Calculated properties

Task: estimate the WC result for GeSc4Te7 in P-3m1.
Answer: hole mass (harmonic mean over directions) 0.384 m_e

Q: What does PBE give for rhombohedral K2Sn2O3 in R-3m?
A: The hole mass (harmonic mean over directions) is 0.234 m_e.

Task: estimate the MS2 result for Li2TaNbO6 in R-3 (+1.5% uniaxial strain along [0001]) (remark: doubtful).
Answer: hole mass (harmonic mean over directions) 1.855 m_e

Q: What does rev-vdW-DF2 give for ScGe2SbSe5 in P3m1?
A: The hole mass (harmonic mean over directions) is 0.809 m_e.

Task: estimate the PBEsol result for Cd3Zn3S5Se in P3m1.
Answer: hole mass (harmonic mean over directions) 0.344 m_e

Q: What does rev-vdW-DF2 give for MgGe2HfO5 in P3m1?
A: The hole mass (harmonic mean over directions) is 4.677 m_e.

Q: What does PBE give for K2Ag2SeTe in P4mm?
A: The hole mass (harmonic mean over directions) is 0.322 m_e.

Q: What does r²SCAN give for Na3LiBr4 in P-43m (remark: doubtful)?
A: The hole mass (harmonic mean over directions) is 1.832 m_e.

Task: estimate the PBEsol result for TlPbI3 in Cmcm.
Answer: hole mass (harmonic mean over directions) 0.814 m_e

Task: estimate the PBEsol result for Al8C4S3O in R3m (+0.5% biaxial strain in the (0001) plane) (remark: doubtful).
Answer: hole mass (harmonic mean over directions) 0.469 m_e

Q: What does PBEsol give for Sr2YInSe5 in Cmc21 (on the lattice of Ba2YInSe5)?
A: The hole mass (harmonic mean over directions) is 0.570 m_e.

Task: estimate the PBEsol result for hexagonal Gd2O3 in P-3m1.
Answer: hole mass (harmonic mean over directions) 1.049 m_e, highest zone-centre vibration of the computed cell 572.9 cm⁻¹ and largest spin moment on one atom 6.759 μB

Task: estimate the WC result for 3R-CuInO2 (remark: doubtful: the gap is so narrow that the bands may be inverted).
Answer: hole mass (harmonic mean over directions) 2.586 m_e

Q: What does PBE give for HfZr3O8 in Pm (+2.4% biaxial strain in the (001) plane)?
A: The hole mass (harmonic mean over directions) is 3.052 m_e.

Task: estimate the PBE+D3(BJ) result for NaSbTe2 in R-3m.
Answer: hole mass (harmonic mean over directions) 0.494 m_e

Task: estimate the RPBE result for HgC2Se2 in Pc.
Answer: hole mass (harmonic mean over directions) 1.057 m_e

Task: estimate the PBE+D3(BJ) result for BiSbSe2I2 in Pmn21.
Answer: hole mass (harmonic mean over directions) 0.703 m_e

Q: What does r²SCAN give for a sheet of PtZrTiS6 (+1.5% biaxial strain in its plane)?
A: The hole mass (harmonic mean over directions) is 0.487 m_e, the energy relative to the unstrained cell is 3.815 meV/atom and the mean in-plane stress, positive in tension is 1.224 N/m.

Q: What does r²SCAN give for TiSiO4 in Pnc2 (-2% biaxial strain in the (001) plane)?
A: The hole mass (harmonic mean over directions) is 1.721 m_e.

Task: estimate the r2SCAN+D3(BJ) result for PaOBr3 in C2/m (+2.4% shear strain between [100] and [010]) (remark: doubtful).
Answer: hole mass (harmonic mean over directions) 2.131 m_e

Q: What does PBE give for Zn3As2O8 in C2/c?
A: The hole mass (harmonic mean over directions) is 4.897 m_e.

Q: What does PBE give for Rb5CuSe3 in P-62m (remark: doubtful)?
A: The hole mass (harmonic mean over directions) is 2.740 m_e.

Task: estimate the PBE result for MgCu2TiO4 in C2/m (+1% biaxial strain in the (100) plane) (remark: doubtful).
Answer: hole mass (harmonic mean over directions) 3.784 m_e

Task: estimate the LDA result for ZrI4 in P-43m (+2% biaxial strain in the (001) plane, other dimensions held) (remark: doubtful).
Answer: hole mass (harmonic mean over directions) 1.057 m_e